{"formula": "wet-chemical Si-H bond oxidation by aqueous H2O2 in a Si(SiH3)3-H cluster representing silicon", "case": "6 additional explicit water molecules, 1 M etchant, single-step oxidation", "xc": "ωB97M-V/SMD//B3LYP-D4", "remark": "this method missed its lab check", "electronic complexation energy (reactant complex minus separated reactants) [kJ mol⁻¹]": -21.7, "electronic energy of the transition state relative to the separated reactants (Si-O forms, H-O forms, Si-H breaks and O-O breaks) [kJ/mol]": 97.8, "ΔEel(separated reactants → product complex) [kJ mol⁻¹]": -435.6}
{"formula": "Ti–N bond cleavage in TiF3-NHTi(OH)3 (a cluster model of an oxidized titanium nitride surface) by HF2⁻ in aqueous solution", "case": "microsolvated by 3 extra waters, 1 mol/L etchant, metal binds the entering ligand first", "xc": "ωB97M-V/SMD//B3LYP-D4", "remark": "this method missed its lab check; includes the metal's uptake of water; the metal may hold too few waters; forms with a further bridge, which can be much lower, were left out", "electronic complexation energy (reactant complex minus separated reactants) [kJ mol⁻¹]": -167.1, "ΔEel(separated reactants → TS1, Ti–F formation + H transfer) [kJ mol⁻¹]": -151.2, "ΔEel of the intermediate vs. separated reactants (scissile bond intact, new non-aqua ligand on the metal) [kJ mol⁻¹]": -211.9, "ΔE(TS2, Ti–N cleavage) relative to separated reactants [kJ mol⁻¹]": -158.3, "ΔEel(separated reactants → product complex) [kJ mol⁻¹]": -299.8}